DFT results

Within r2SCAN+rVV10, Mn1 Mo1 V2 (space group Pmma) is found to have an E$_{f}$ of -0.11 eV/atom. Within SCAN, Ge4 Pd1 Pt1 V6 (space group Pm) (remark: doubtful: it includes the strain energy of another functional's geometry) is found to have an E$_{f}$ of -0.36 eV/atom. C1 Ga1 Nb2 (space group R$\bar{3}$m) was studied in HSE06 hybrid DFT (remark: doubtful: it includes the strain energy of another functional's geometry), where its E$_{f}$ equals -0.59 eV/atom. Ga2 Os1 (space group Fddd) was studied in LAK (remark: doubtful: it includes the strain energy of another functional's geometry), where its E$_{f}$ equals -0.22 eV/atom. Within DFT (PBEsol), Al1 Au2 Cu4 Ga1 Mg8 (space group P2/m) is found to have an E$_{f}$ of -0.19 eV/atom. Within r2SCAN+D3(BJ), Au2 O1 Rb4 (space group C2/m) is found to have an E$_{f}$ of -0.63 eV/atom. ordered GeS$_{0.125}$Se$_{0.875}$ (space group Pm) was studied in rVV10, where its E$_{f}$ equals -0.28 eV/atom. Al3 Cu1 Ru2 (space group Cmmm) was studied in DFT (PBEsol), where its E$_{f}$ equals -0.60 eV/atom. Ag1 S3 Sc1 Se1 Ti1 (space group C2/m) was studied in DFT (PBEsol), where its E$_{f}$ equals -1.24 eV/atom. tetragonal Pb$_{3}$O$_{4}$ was studied in r2SCAN+rVV10, where its E$_{f}$ equals -1.20 eV/atom. When it is measured, the formation enthalpy is -734.7 kJ/mol, or -1.088 eV/atom (tetragonal, 298 K). MnFe2Ni (space group R-3m) was studied in DFT (PBEsol) (remark: doubtful), where its E$_{f}$ equals 0.02 eV/atom. Ge1 Pt1 Sc1 (space group Pnma) was studied in HSE06 hybrid DFT (remark: doubtful: it includes the strain energy of another functional's geometry), where its E$_{f}$ equals -1.24 eV/atom. Within r2SCAN meta-GGA, K2Li2HfSe4 (space group C2/m) is found to have an E$_{f}$ of -1.53 eV/atom. Within BEEF-vdW, Mo1 Ni2 Zn1 (space group P4/mmm) (remark: doubtful: it includes the strain energy of another functional's geometry) is found to have an E$_{f}$ of -0.12 eV/atom. Within BLYP+D3, Ba1 O1 Sb2 Sr3 (space group I4mm) (remark: doubtful: it includes the strain energy of another functional's geometry) is found to have an E$_{f}$ of -1.89 eV/atom. Pb1 S1 Se1 Sn1 (space group R$\bar{3}$m) was studied in r2SCAN meta-GGA, where its E$_{f}$ equals -0.54 eV/atom.